DFT results

r²SCAN ΔSCF on r²SCAN+rVV10 geometries run on amorphous SiO2 with 4.1 OH per nm², Si atom (in C8H11O2Si; bonded to 2 O and C, and to O of the surface) of the adsorbed product of the step O-H* + SiPh(OMe)3 → O-SiPh(OMe)2* + MeOH, coverage 0.69 per nm² (remark: not checked against measurements; one small patch, and a learned potential made the glass; the surface is metastable, as it has a lower form; the product may have lower forms) finished: core-level Si 2p3/2 binding-energy shift (relative to Si bonded to 3 O and C in gaseous SiPh(OMe)3) = 0.67 eV, initial-state part of the Si 2p3/2 shift (relative to Si bonded to 3 O and C in gaseous SiPh(OMe)3) = 1.27 eV, final-state (screening) part of the Si 2p3/2 shift (relative to Si bonded to 3 O and C in gaseous SiPh(OMe)3) = -0.60 eV
ωB97M-V//ωB97X-D3(BJ) run on the gas-phase dissociation InCl(NEtMe)⁻ → In(NEtMe)⁻ + Cl (remark: not checked against measurements) finished: dissociation energy at 0 K = 4.88 eV
DFT-r2SCAN run on monoclinic ZrO₂, sulfur at the oxygen position (SO), 3-coordinate O site, mean O–Zr bond length 2.09 Å, spin-only moments 1 μB (charge +1) and 0 μB (charge 0) (remark: it has rearranged away from the named sites; one charge is never the lowest (negative U); this method missed its lab check) finished: (0/+) thermodynamic transition level above the valence band edge = 0.93 eV, (0/+) thermodynamic transition level below the conduction band edge = 3.22 eV
DFT-r2SCAN run on amorphous InGaZnO4, O atom (bonded to 1 In, 1 Ga and 1 Zn; 2.54 Å from the defect) at an O vacancy (charge 0; the missing O was bonded to 1 Ga and 2 Zn; nearest metals Zn at 1.6 Å, Ga at 1.7 Å, Zn at 1.8 Å, Zn at 2.7 Å and Zn at 3.3 Å) (remark: such values missed their lab check; a learned potential made the glass) finished: ¹⁷O C_Q = 4.33 MHz, EFG tensor asymmetry = 0.66
ωB97M-V//ωB97X-D3(BJ) run on gas-phase reaction SiH(NH₂)₂⁻ → SiH(NH₂) + NH₂⁻ (remark: not checked against measurements) finished: dissociation energy at 0 K = 2.86 eV
ωB97M-V/SMD//B3LYP-D4 run on first transition state (TS1) along the pathway by which HF breaks the Ge–O bond of Ge(OGeH₃)(OH)₂-OGeH₃ (a cluster representing GeO₂) in water, 3 further explicit waters, etchant at 1 mol/L, associative path; at this point: Ge-F forms and 2 H transfers finished: Wiberg bond order between the central Ge and the leaving O = 0.74, net atomic charge of the germanium centre from intrinsic atomic orbitals = 1.73 e, charge of the departing O atom in the intrinsic atomic orbital basis = -0.91 e, Wiberg bond index of the forming Ge–F bond = 0.18
LAK on r²SCAN geometries run on amorphous In-Ga oxide (In:Ga = 1:2), Ga atom (neighbours O at 1.84, 1.93, 1.93 and 1.95 Å; nearest metal Ga at 3.03 Å; 1.9 Å from the defect) at an O vacancy (charge +1; the missing O was bonded to 1 In and 2 Ga; nearest metals In at 1.9 Å, Ga at 1.9 Å, Ga at 2.3 Å, Ga at 3.1 Å and Ga at 3.7 Å) (remark: a learned potential made the glass; this form is never the stable one in HSE06) finished: s-like net spin within the atom's PAW radius = 0.045 electrons, p-orbital spin population in the atom's PAW sphere = 0.046 electrons, atomic d spin population ρd within the PAW radius = 0.011 electrons
LAK on r²SCAN geometries run on Al-doped Ge (Fd-3m, 3.12 at.% substitutional Al, 1.4×10²¹ cm⁻³), periodic dopants in charge state q = 0, undoped lattice parameters from r2SCAN, w/o SOC, CB edge taken as Ec(L) (remark: the same calculation in HSE06 missed its lab check) finished: optical band gap widening of the undoped host with the same number of holes in the rigid-band model = 0.877 eV, m_opt (pristine host, rigid-band model, equal hole density) = 0.327 mₑ, unscreened plasma energy Ep for an equal density of holes in the frozen band structure of the undoped crystal = 2.40 eV
DFT-r2SCAN run on RuAl in Pm-3m, S trapped at a vacancy of Ru, S next to 7 Ru and 4 Al, one Al atom moved from its own site to a site of Ru finished: q_Bader(S) = -0.62 e, sulfur atomic volume V from Bader partitioning = 12.9 Å3
DFT-r2SCAN run on an O vacancy near the interface of amorphous HfO2 on amorphous In3GaZn2O8, 0.8 Å into the amorphous HfO2 from interface 1, total charge +2, reaction: H in the O vacancy + H on a nearby anion → the vacancy + H2 (remark: one path at one site in one model; the reactants have a lower arrangement; not checked against measurements) finished: forward barrier height = 0.16 eV, total-energy change from initial to final state = -0.95 eV
HSE06 on r²SCAN geometries run on P42/mnm SnO₂ containing 8.6×10²⁰ Zr atoms/cm³ in place of 3.12% of the Sn atoms, neutral dopants in a periodic supercell, undoped r2SCAN lattice parameters, without SOC (remark: not checked against measurements) finished: mean energy of the lowest Zr d level in the conduction band (above the valence band edge) = 5.79 eV, bottom of the lowest Zr d level in the conduction band (above the valence band edge) = 5.62 eV, top of the lowest Zr d level in the conduction band (above the valence band edge) = 5.96 eV, filling of the lowest Zr d level in the conduction band = 0.0 %, share on Zr of the lowest Zr d level in the conduction band = 48 %
rev-vdW-DF2 run on Ge in place of one Mo atom 2.3 Å below the Mo/Si-terminated tetragonal MoSi2(110) surface (remark: metastable, as a structure with a displaced host atom lies lower) finished: perpendicular height of germanium measured from the outermost atoms of the clean surface = -1.55 angstrom, Ge offset from the lattice site = 0.76 angstrom, d_min(Ge–Si) = 2.61 angstrom, d_min(Ge–Mo) = 2.69 angstrom, partial charge on Ge from Bader analysis = -0.06 e, greatest distance moved by a host atom = 0.68 angstrom
DD-r²SCAN run on hexagonal La2O3 in P-3m1, vacancy of O, on the O site with 6 La neighbours at a mean 2.73 Å, net spin 1 μB at charge +1 and 0 μB at charge 0 finished: mass-weighted displacement ΔQ between charge states +1 and 0 = 2.06 amu^½ Å, maximum atomic displacement between charge states +1 and 0 = 0.08 angstrom
PBE0-D3(BJ)//ωB97X-D3(BJ) run on gas-phase dissociation MoO2(OMe) → MoO2 + OCH3 (remark: not checked against measurements) finished: BDE at 0 K = 4.28 eV
r²SCAN-D4/SMD//B3LYP-D4 with no outer waters run on aqueous conversion of [Hf(CO3)(OH)2(H2O)3] (pentagonal bipyramidal, singlet, ligand bound by 2 O) to [Hf(HCO3)(OH)3(H2O)2] (octahedral, singlet, ligand bound by 1 O, protonated at O), balanced by liquid water; ligand, in any protonation state: carbonate (remark: not checked against measurements) finished: standard Gibbs free energy change at 25 °C = -2.1 kJ/mol
transition-state theory on r²SCAN+rVV10 run on Ru (0001), bare, reaction [C5H6O2]H* + Hf(MeCp)2Me(OMe) → [C5H6O2]Hf(MeCp)2(OMe)* + CH4 (Hf(MeCp)2Me(OMe) = methoxo(methyl)bis(methylcyclopentadienyl)hafnium) at a full inhibitor layer of acetylacetone (enol) (bound by Hacac → C5H7O2* + ½ H2; 2.5 per nm²), less one molecule per cell,, 10 Pa gas pressure, 1.57 nm² cell (remark: not checked against measurements; with estimated vibrations) finished: log10(net TOF / s⁻¹) at 150 °C, without competing reactions = -6.3, log10(net TOF / s⁻¹) at 250 °C, without competing reactions = -5.9, log10(net TOF / s⁻¹) at 350 °C, without competing reactions = -5.7
DFT-PBEsol run on tetragonal (P42/nmc) phase of HfO₂ doped with Sc on 6.25% of cation sites, with 1.56% of the O sites vacant for charge compensation, 0% biaxial strain relative to the polar phase's (111) plane, lowest-energy orientation for this phase, one Hf₃₀Sc₂O₆₃ SQS cell (remark: not checked against measurements; the tetragonal cell is distorted, and is tetragonal only on average) finished: average high-frequency dielectric constant ε∞ = 5.10
r²SCAN+rVV10 run on one Pb atom on freestanding single-layer h-BN with an isolated B monovacancy, at its adsorption site (remark: this method missed its lab check) finished: atom-to-midplane distance of the sheet = 1.82 angstrom
ωB97X-D3(BJ) run on gaseous SnMe2Cl2⁻, doublet, anion of: dichlorodimethyltin finished: Sn–C interatomic distance (central atom to ligand) = 2.158 angstrom, Sn–Cl interatomic distance (central atom to ligand) = 2.575 angstrom, θ(C–Sn–C) = 107 °, smallest carbon–tin–chlorine angle = 94 °, largest angle subtended at Sn by C and Cl = 95 °, θ(Cl–Sn–Cl) = 164 °
DFT-HSE06 run on HfZrO4 in Pc, Ag migration by the interstitial mechanism, an ordered alloy, path: the lowest for long-range travel along one line, charge +2 (remark: not checked against measurements) finished: Em = 1.72 eV
CCSD(T)//ωB97X-D3(BJ) run on gas-phase dissociative ionization e⁻ + MoO2Et → MoO2 + C2H5⁺ + 2 e⁻ (remark: not checked against measurements; some of this molecule's thresholds have a large triples correction) finished: thermodynamic threshold (T = 0 K) = 11.25 eV
binary-encounter-Bethe (BEB) theory on Hartree-Fock orbitals with an ωB97M-V threshold run on gaseous VMe4, name: tetramethylvanadium (remark: not checked against measurements; Hartree-Fock's electronic state may differ from DFT's) finished: ionization rate constant Kiz for Maxwellian electrons at Te = 2 eV = 4.7e-16 m³/s, ionization rate constant Kiz for Maxwellian electrons at Te = 3 eV = 3.3e-15 m³/s, ionization rate constant Kiz for Maxwellian electrons at Te = 5 eV = 2.1e-14 m³/s, ionization rate constant Kiz for Maxwellian electrons at Te = 10 eV = 1.1e-13 m³/s
ωB97X-D3(BJ) run on gaseous BH2(OiPr), name: isopropoxyborane finished: B–H interatomic distance (central atom to ligand) = 1.200 angstrom, B–O separation = 1.342 angstrom, θ(H–B–H) = 122 °, smallest hydrogen–boron–oxygen angle = 117 °, largest angle subtended at B by H and O = 120 °
r²SCAN+rVV10 run on Pt (111), bare, bis(cyclopentadienyl)dihydridomolybdenum adsorbed, cell footprint 1.07 nm² (remark: its electronic state is in doubt; the adsorbed molecule has a nearly broken bond) finished: supercell dipole moment change due to adsorption, positive when the positive end points to the vacuum = 1.16 e Å, Φ(with adsorbate) − Φ(without adsorbate) = -1.97 eV, vibrational zero-point term in the adsorption energy = -0.04 eV, molar entropy of adsorption (harmonic) at 250 °C and 1 bar = -212 J/(mol K)
DD-r²SCAN run on anatase TiO₂ in I4₁/amd, aluminum at the titanium position (AlTi), ground-state structure at each charge state q (remark: not checked against measurements) finished: algebraically smallest eigenvalue of Pij, the elastic dipole tensor, in the -1 charge state with EF at the valence-band edge (positive if the crystal expands) = -5.7 eV, intermediate principal double-force moment of the defect (elastic dipole, positive = expansive), charge -1, Fermi level at the top of the valence band = -3.5 eV, elastic dipole tensor, max. principal value (q = -1, EF at VBM, > 0 for expansion) = -3.5 eV
DFT-r2SCAN run on amorphous oxide with a metal composition of In:Ga:Zn = 2:1:1, O atom (bonded to 2 In and 1 Ga; to 2 In and 2 Ga without the defect; 3.31 Å from the defect) at an O vacancy holding one H (charge -1; as H on metal; the missing O was bonded to 1 In, 1 Ga and 1 Zn; nearest metals Zn at 1.9 Å, In at 2.2 Å, Ga at 2.4 Å, Ga at 3.0 Å and Ga at 3.4 Å) (remark: not checked against measurements; a learned potential made the glass; metals trap two of the electrons, and in HSE06 such forms are almost never as stable as charge +1; includes a lasting rearrangement of the glass; without the cell's charged background, about 0.2 eV higher per unit of positive charge; with the core hole its sign may differ) finished: initial-state chemical shift of the O 1s binding energy from its mean in the defect-free film = -0.26 eV, initial-state oxygen 1s core-electron binding energy minus that of the same atom without the defect = -0.15 eV
LAK on r²SCAN geometries run on amorphous oxide with a metal composition of In:Ga:Zn = 1:3:2, O atom (bonded to 2 Ga and 1 Zn; 3.59 Å from the defect) at an O vacancy (charge +2; the missing O was bonded to 1 In, 1 Ga and 1 Zn; nearest metals In at 2.2 Å, Ga at 2.5 Å, Zn at 2.7 Å, Zn at 3.0 Å and Ga at 3.8 Å) (remark: such values missed their lab check; a learned potential made the glass; includes a lasting rearrangement of the glass) finished: ¹⁷O C_Q = 6.03 MHz
LAK on r²SCAN geometries run on non-crystalline Ga-Zn oxide of metal composition Ga:Zn = 1:1, Ga atom (neighbours O at 1.83, 1.91 and 2.01 Å; nearest metal Ga at 2.72 Å; 1.63 Å from the defect) with the most spin in its sphere at an O vacancy (charge +1; the missing O was bonded to 2 Ga and 1 Zn; nearest metals Ga at 1.6 Å, Ga at 1.8 Å, Zn at 2.5 Å, Ga at 3.0 Å and Zn at 3.3 Å) (remark: a learned potential made the glass; this form is never the stable one in HSE06) finished: s-like net spin within the atom's PAW radius = 0.111 electrons, p-orbital spin population in the atom's PAW sphere = 0.093 electrons, atomic d spin population ρd within the PAW radius = 0.007 electrons
HISS run on beta-Si₃N₄ in P6₃/m, rhenium at the silicon position (ReSi), total spin moment of 0 μB in the -1 charge state and 1 μB in the -2 charge state, with a metastable structure in the -1 charge state (remark: one charge is never the lowest (negative U); such values missed their lab check) finished: E(q = -1, Req of q = -2) − E(q = -1, Req of q = -1) = 0.93 eV, HR factor, q = -1, starting at the q = -2 geometry = 22, effective mode energy in charge state -1, one-dimensional -1/-2 configuration coordinate = 35 meV, E(q = -2, Req of q = -1) − E(q = -2, Req of q = -2) = 0.88 eV, HR factor, q = -2, starting at the q = -1 geometry = 22, effective mode energy in charge state -2, one-dimensional -1/-2 configuration coordinate = 33 meV
r²SCAN+rVV10//rev-vdW-DF2 run on TaBr₃ on the Si-terminated (101̄2) surface of TaSi₂ (remark: the same calculation in rev-vdW-DF2 missed its lab check on binding energies; the surface itself rearranges) finished: Gibbs adsorption energy within the harmonic approximation at 200 °C and 10 Pa = -3.21 eV, Gibbs adsorption energy within the harmonic approximation at 300 °C and 10 Pa = -2.90 eV, Gibbs adsorption energy within the harmonic approximation at 400 °C and 10 Pa = -2.60 eV
harmonic transition-state theory on r²SCAN+rVV10//rev-vdW-DF2 run on CH₂CHC* → CH₂* + CHC* on Co/Si-terminated CoSi(100) with 15.4 Si/nm² preadsorbed, 1.17 nm² of surface per periodic cell (remark: the same calculation in rev-vdW-DF2 missed its lab check on clean surfaces' barriers; the barrier may be too high, as the path starts above the reactants' lowest state; the slab's lower magnetic state isn't used) finished: log10 of the forward rate constant in s⁻¹ at 200 °C = -13.9, log10 of the forward rate constant in s⁻¹ at 300 °C = -9.3, log10 of the forward rate constant in s⁻¹ at 400 °C = -6.1
B2GP-PLYP-D3(BJ)//ωB97X-D3(BJ) run on gas-phase dissociative electron attachment e⁻ + RuMeCl3 → RuCl3 + CH3⁻ (remark: not checked against measurements; a ground state's spin is unsure) finished: thermodynamic threshold (T = 0 K) = 2.24 eV